Calculated properties

Within HISS, Au on the Hf site in ZrHfO4 in Pc, no. 7 (net spin 0 μB at charge -3 and 1 μB at charge -4) (remark: it has rearranged away from the named sites; one charge is never the lowest (negative U); the host also self-traps holes; such values missed their lab check) is found to have an emission width at 0 K (hole capture at charge -4) of 0.48 eV.
Ru in an interstitial position in 4H-SiC (net spin 1 μB at charge +1 and 0 μB at charge 0, in a metastable form at charge 0) was studied in r2SCAN (remark: one charge is never the lowest (negative U); a lower electronic state was found; such values missed their lab check), where its emission width at 0 K (hole capture at charge 0) equals 0.35 eV.
Within DD-r2SCAN, a substitutional Bi dopant adjacent to a substitutional Bi dopant in diamond cubic Si (net spin 0 μB at charge +2 and 1 μB at charge +1) (remark: one charge is never the lowest (negative U); the pair isn't bound at some charges; such values missed their lab check) is found to have an emission width at 0 K (electron capture at charge +2) of 0.03 eV and an emission width at 0 K (hole capture at charge +1) of 0.05 eV.
Co on the Y site in bixbyite Y2O3 (on the Y site with 6 O neighbours at a mean 2.28 Å, net spin 5 μB at charge +3 and 6 μB at charge +2) was studied in DD-r2SCAN (remark: the same atoms are lower as another defect; may be a broken-symmetry spin state; the spin is unsure; a lower electronic state was found; such values missed their lab check), where its emission width at 0 K (electron capture at charge +3) equals 0.56 eV.